Computed values

crystal	space group	method	result
KAlSe2	R-3m	SCAN	hole mass (harmonic mean over directions) 0.562 m_e
S1 Te2 Zn3	Imm2, no. 44	TASK	electron effective mass 0.19 electron masses
Ag1 Pd4	R-3m, no. 166	HISS	volume 15.4 Å³ per atom
Mg3 S4 Sr1	P4/mmm, no. 123	DFT (r2SCAN)	volume 20.5 Å³ per atom